Computed values

At the r2SCAN shifted to the HSE06 gap + SOC level, hexagonal Li<sub>2</sub>Ba<sub>2</sub>BiP (#187) shows an index of refraction at 589 nm for light polarized perpendicular to the c-axis of 3.48 and a real part of the refractive index for E ∥ c at 589 nm of 3.97.